Computed values

- rhombohedral MoS4W (space group R3m), +1% equibiaxial strain in (0001): PBE+D3(BJ) electron band mass 0.66 m_0
- trigonal C6GeSi5 (space group P31m): LAK electron band mass 0.37 m_0
- monoclinic GeO4Si (space group P2_1/c), uniaxial strain ε = +1% along [001]: GLLB-SC electron band mass 0.38 m_0
- K4Cl3Br (space group Pmmm), -1.2% biaxial strain in the (010) plane: DFT (LDA) electron band mass 0.35 m_0
- trigonal Al4S2SeTe (space group P3m1): DFT (LDA) (remark: doubtful: the gap is so narrow that the bands may be inverted) electron band mass 0.64 m_0
- trigonal Ge2Si (space group P3m1), uniaxial strain ε = +1.5% along [11-20]: LAK electron band mass 0.33 m_0
- rhombohedral GeSi (space group R3m): DFT (PBEsol) electron band mass 0.27 m_0
- Ca3Zn2CdS3Se3 (space group P31m): DFT (PBE) electron band mass 0.16 m_0
- orthorhombic Se2Si, -1.5% equibiaxial strain in (100): GLLB-SC electron band mass 0.68 m_0
- orthorhombic BeCd2S2Se (space group Imm2): TASK electron band mass 0.24 m_0
- O2Ti(B), under biaxial strain of +2.4% in the (010) plane, other dimensions fixed: GFN1-xTB (tight binding) (remark: doubtful) electron band mass 2.72 m_0; vs experimental value: unstrained TiO2 (anatase, I41/amd): electron mass = 1 m_e (smallest effective mass, slightly oxygen-deficient)
- rhombohedral AlBiO6Sc2 (space group R3): revPBE electron band mass 0.89 m_0